DFT results

Hf2ZrCN2 (space group I4mm) was studied in DFT (PBE), where its density of states within about 0.2 eV of the Fermi level equals 0.236 states/eV per atom.